Simulation summary

The boron–oxygen complex (B(Ga)–O(As)) in cubic gallium arsenide (charge -1, Cs symmetry) was studied in r2SCAN meta-GGA, where its O-B bond distance at the defect in the 64-site cell with one k-point equals 1.308 angstrom and its net spin magnetic moment equals 0 μ_B.